Calculated properties

* Fe3 La1 O9 Sr2 [P3̄m1, No. 164]: HSE06 calculated band gap 0.0 eV
* Cu1 Mg1 P1(101̄0) surface [P6̄2m, No. 189], 16.3 Å thick film: HSE06 (remark: doubtful) calculated band gap 0.4 eV
* Ag2ClBr [Fmm2], (100) surface, 16.8 Å film: mTASK calculated band gap 3.3 eV
* Cu2 Ni1 Ru1(112̄0) surface [R3m, No. 160], 3.9 Å thick film: HSE06 calculated band gap 0.0 eV